DFT results

gas-phase reaction BiH2(NiPr2) → BiH3 + iPrN=CMe2 / transition-state theory on ωB97M(2)//PBE0-D3(BJ) (remark: not checked against measurements) / base-10 logarithm of the high-pressure limiting rate constant (in s⁻¹) at 200 °C -13.2 / base-10 logarithm of the high-pressure limiting rate constant (in s⁻¹) at 300 °C -8.6 / base-10 logarithm of the high-pressure limiting rate constant (in s⁻¹) at 400 °C -5.3
amorphous HfO2 with 6.7 OH per nm², tetrakis(tert-butoxo)hafnium adsorbed on a full inhibitor layer of bis(dimethylamino)dimethylsilane (bound by SiMe2(NMe2)2 + H* → SiC4H12N* + C2H7N; 1.7 per nm²), less one molecule per cell,, 1.19 nm² cell / HSE06-D3(BJ)//r²SCAN+rVV10 (remark: not checked against measurements; crowded by its periodic images; one patch of a glass that a learned potential made) / E_ads of the molecule (negative = bound) -1.66 eV